Simulation summary

## CN (F4̄3m)
RPA@r2SCAN results
energy relative to the Pnnm phase: 2107 meV/atom